First-principles data

r²SCAN run on La3CuSnSe7 in P63, No. 173 finished: volume per atom = 26.7 Å³ per atom
r²SCAN run on SrLaO4 in Cm, +2.25% biaxial strain in the (100) plane, other dimensions held (remark: without LO-TO splitting) finished: top zone-centre optical mode = 1034 cm⁻¹
r²SCAN run on AgCu2SbS4 in I-42m finished: volume per atom = 20.8 Å³ per atom
HSE06 run on BaIr in R-3m, at 6 GPa finished: calculated VBM–CBM gap = 0.00 eV